Np$_2$Pd$_2$In [#127] by DFT (PBEsol) (remark: not the ground state) → calculated E$_{gap}$ 0.00 eV
(100) TaV$_2$Co$_5$ surface [#139], 7.2 Å thick by DFT (PBEsol) → calculated E$_{gap}$ 0.00 eV
NbRh, slab model of the (001) surface, approx. thickness 11 Å, Zr instead of the outermost Nb by BLYP → calculated E$_{gap}$ 0.00 eV
(11$\bar{2}$0) Ba$_2$AuO$_2$I surface [#166], 6.5 Å thick by rev-vdW-DF2 → calculated E$_{gap}$ 1.66 eV
(010) InGa$_3$AsSb$_3$ surface [#8], 11.0 Å thick by HSE06 hybrid DFT → calculated E$_{gap}$ 0.00 eV
Au5Ag, (10-10) film, about 9 Å thick ({11-20} on the underlying hexagonal axes), with Cu for the outermost Au by DFT (PBEsol) → calculated E$_{gap}$ 0.00 eV
Mg$_4$In$_4$Sn [#139] by r²SCAN+SOC → calculated E$_{gap}$ 0.00 eV
InGa$_3$N$_2$Sb$_2$ [#160] by HSE06 hybrid DFT → calculated E$_{gap}$ 0.00 eV